First-principles data

Compound & Symmetry & Case & Functional & Remark & Result \\
\hline
HfZrO4 & Pc & La on Zr's site next to N on O's site, polar orthorhombic phase, Hf and Zr in alternate (001) planes, charge +1, spin 1/2, on the O site with 2 Hf and 2 Zr at a mean 2.19 Å, about C1 symmetry, nucleus: Zr with 6 O at 1.97 to 2.25 Å and 1 N at 2.17 Å, 2.17 Å from the atom with the most spin & PBEsol on HSE06 geometries & - & ∫(ρ↑ − ρ↓) dV over the atom's Voronoi cell -0.005 electrons \\
4H-SiC & P63mc & interstitial Ru, 4H polytype, charge -1, spin 1/2, about C1 symmetry, nucleus: Si with 3 C at 1.85 to 1.96 Å and 1 Ru at 2.16 Å, 2.16 Å from the atom with the most spin & HSE06 hybrid DFT & - & ∫(ρ↑ − ρ↓) dV over the atom's Voronoi cell 0.027 electrons; atomic s spin population ρs (PAW sphere) 0.004 electrons; PAW-sphere p spin population of the atom 0.008 electrons \\
monoclinic HfO₂ & - & complex formed by substitutional Ta on the Hf site and a H interstitial defect, charge -1, spin 1/2, about C1 symmetry, nucleus: Hf with 7 O at 2.06 to 2.23 Å, 3.95 Å from the atom with the most spin & r2SCAN on HSE06 geometries & - & ∫(ρ↑ − ρ↓) dV over the atom's Voronoi cell 0.005 electrons \\
diamond cubic Si & Fd-3m & Pt on Si's site next to Sn on Si's site, charge -1, spin 1/2, about C1 symmetry, nucleus: Si with 1 Pt at 2.31 Å and 3 Si at 2.33 to 2.37 Å, 2.31 Å from the atom with the most spin & HSE06 hybrid DFT & sensitive to the k-mesh & ∫(ρ↑ − ρ↓) dV over the atom's Voronoi cell 0.172 electrons; atomic s spin population ρs (PAW sphere) 0.014 electrons; PAW-sphere p spin population of the atom 0.057 electrons; d-orbital spin population in the atom's PAW sphere 0.001 electrons \\
monoclinic ZrO2 & P21/c & Cl on O's site next to Mg on Zr's site, charge -2, spin 1/2, on the O site with 3 Zr at a mean 2.09 Å, about C1 symmetry, nucleus: Zr with 7 O at 2.03 to 2.28 Å, 3.98 Å from the atom with the most spin & r2SCAN on HSE06 geometries & - & ∫(ρ↑ − ρ↓) dV over the atom's Voronoi cell 0.029 electrons \\
wurtzite AlN & - & complex formed by substitutional Be on the Al site and a N monovacancy, charge -1, spin 1/2, about Cs symmetry, nucleus: Al with 4 N at 1.86 to 1.91 Å, 5.86 Å from the atom with the most spin, mean of 2 alike & HSE06 hybrid DFT & - & ∫(ρ↑ − ρ↓) dV over the atom's Voronoi cell 0.009 electrons; atomic s spin population ρs (PAW sphere) 0.002 electrons; PAW-sphere p spin population of the atom 0.003 electrons; d-orbital spin population in the atom's PAW sphere 0.001 electrons \\
tetragonal rutile SnO₂ & - & substitutional Zn on the Sn site, charge 0, spin 1, about C2v symmetry, nucleus: Sn with 6 O at 2.05 to 2.08 Å, 4.8 Å from the atom with the most spin, mean of 4 alike & r2SCAN on HSE06 geometries & a lower, rearranged state exists & ∫(ρ↑ − ρ↓) dV over the atom's Voronoi cell 0.000 electrons \\